First-principles data

| Formula | Case | Theory | Bader charge of the reacting Ru atom at the transition state [e] | Bader charge of the reacting Al atom at the transition state [e] | Bader charge of the reacting H atom at the transition state [e] |
|---|---|---|---|---|---|
| bare Ru(0001) | reaction AlH3(NMe3) → AlH2(NMe3)* + H* (AlH3(NMe3) = trihydrido(trimethylamine)aluminium) at a full inhibitor layer of aniline (bound by aniline → C6H6N* + ½ H2; 1.9 per nm²), less one molecule per cell,, 1.57 nm² cell | r2SCAN+rVV10 | -0.49 | 2.20 | -0.27 |